Simulation summary

crystal & space group & case & method & lattice constant a [Å] & lattice constant c [Å] & mean distance from the doped site to its 11 nearest neighbours [Å] & change in volume per atom [%] \\
\hline
In$_{3}$Pt$_{2}$ & No. 164 & platinum-site gallium, on 1 of 12 sublattice sites & r²SCAN & 4.602 & 5.548 & 2.935 & 1.155 \\